Computed values

GaN (gallium nitride), complex formed by fluorine in an interstitial position and fluorine in an interstitial position, charge -1, spin 1/2, about Cs symmetry, nucleus: Ga with 4 N at 1.96 to 1.97 Å, 2.46 Å from the atom with the most spin by DD-PBE0 on HSE06 geometries → ⁶⁹Ga quadrupolar coupling constant C_Q 5.48 MHz, atomic spin population (Voronoi partitioning) 0.003 electrons